Calculated properties

When trigonal B$_3$PAsSb (#156) is calculated with evGW@r2SCAN, the theoretical direct band gap is 2.408 eV.
When monoclinic In$_2$C$_3$N$_6$ (#12) is calculated with evGW0@r2SCAN, the theoretical E$_{gap}$ is 2.6 eV.
When trigonal Ga$_3$InNSb$_3$ (#156) is calculated with r2SCAN meta-GGA, the ρ is 5.645 g/cm^3, the average nearest-neighbor distance is 2.434 Å, the lattice constant a is 4.158 Å, the c is 13.82 Å and the mean distance between the nitrogen site and the 4 closest atoms is 2.308 Å.
When PbGe9 (Cm) is calculated with r2SCAN meta-GGA, the formation energy per atom is 0.1 eV/atom.
When NbW3Al4 (Pm) is calculated with MACE-MPA-0 (machine-learned potential), the atomic volume is 15 Å³/atom.
When monoclinic Sr$_2$HfPtO$_6$ (strontium hafnium platinum oxide) (#12) ((001)-plane biaxial strain: +3%) is calculated with SOGGA11-X, the theoretical E$_{gap}$ is 5.7 eV.
When tetragonal Bi$_2$O$_2$Se (#139) is calculated with r2SCAN meta-GGA, the lowest ω$_{opt}$(Γ) (< 0 if imaginary) is 17.76 1/cm.
We ran HSE06 hybrid DFT on tetragonal Sn$_8$PbGe (tin lead germanide) (#83) (remark: doubtful: the cell and its end members may not have kept one structure) and found that its enthalpy of mixing ΔH$_{mix}$ from the I4/m end members Sn$_4$Pb and Sn$_4$Ge is 5.099 meV/atom.